Simulation summary

[hybrid DFT (HSE06)] Cs₃Ca₂PuCl₉ (P3̄m1, trigonal): computed band gap = 1.70 eV
[r2SCAN+rVV10] TlAg₃MnSe₄ (P4̄3m, cubic): colour CIELAB (L*) = 48, colour CIELAB (a*) = 13, colour CIELAB (b*) = -18, colour CIELAB (C*) = 22